Computed values

When AlInYLa (space group P4mm) is calculated with DFT (r2SCAN), the indium electric field gradient (Vzz) is -0.44 ×10²¹ V/m², the (Vxx − Vyy)/Vzz at the In site is 0.00, the abs(CQ) for In is 8.12 MHz, the frequency of the uppermost In NQR line is 1.35 MHz, the aluminum electric field gradient (Vzz) is -0.07 ×10²¹ V/m² and the (Vxx − Vyy)/Vzz at the Al site is 0.00.